{"formula": "S diffusion along the Σ13 (320)[001] symmetric tilt grain boundary in fcc Cu", "xc": "RPBE", "remark": "the same calculation in r2SCAN missed its lab check", "E(substitutional S) − E(most stable S state there) [eV]": 0.00, "substitutional sulfur–copper vacancy pair energy relative to the most stable sulfur state there [eV]": 0.14, "energy penalty for S as an interstitial or interstitialcy relative to its most stable state there [eV]": 0.20}
{"formula": "S diffusion along the coincidence interface of Cu(111) with N-terminated WC-type TaN(0001)", "case": "matched at 4:3 surface cells, rotated by 30°, TaN strained by -0.6% and -0.6%", "xc": "DFT (PBEsol)", "remark": "the same calculation in r2SCAN missed its lab check; an idealized interface", "E(substitutional S) − E(most stable S state there) [eV]": 0.00, "substitutional sulfur–copper vacancy pair energy relative to the most stable sulfur state there [eV]": 0.26}
{"formula": "S diffusion along the Σ5 twist grain boundary on the (001) plane of fcc Ir", "xc": "DFT (r2SCAN)", "remark": "this method missed its lab check", "E(substitutional S) − E(most stable S state there) [eV]": 0.00, "substitutional sulfur–iridium vacancy pair energy relative to the most stable sulfur state there [eV]": 0.48, "energy penalty for S as an interstitial or interstitialcy relative to its most stable state there [eV]": 1.25}
{"formula": "S diffusion along the coincidence interface of Cu(111) with Al-terminated α-Al₂O₃(0001)", "case": "surface cell ratio 13:4, misorientation 13.9°, ε1 = -4.2% and ε2 = -4.2% in Al₂O₃", "xc": "DFT (PBEsol)", "remark": "the same calculation in r2SCAN missed its lab check; an idealized interface; the cell's two interfaces act on each other across the thin layer", "E(substitutional S) − E(most stable S state there) [eV]": 0.22}